Crystal, Symmetry, System, Method, Result
B3PAsSb, "Cm, monoclinic", uniaxially strained by +1.6% along [100], r²SCAN, energy relative to the unstrained structure 3.553 meV atom⁻¹; uniaxial tensile stress (negative in compression) 5.010 GPa
ZrO2, P42/nmc, "+2% biaxial strain in the (100) plane, other dimensions held", PET-MAD-S 1.6 (machine-learned potential), energy relative to the unstrained structure 10.46 meV atom⁻¹; mean in-plane stress (negative in compression) 6.938 GPa